Calculated properties

When the HfCoSi(100) surface (No. 139) (d_slab = 9.2 Å) is calculated with hybrid DFT (HSE06), the calculated band gap is 0.00 eV.

We ran hybrid DFT (HSE06) on the In3GaPAs3(11-20) surface (No. 156) (d_slab = 10.5 Å) and found that its calculated smallest direct gap is 1.616 eV.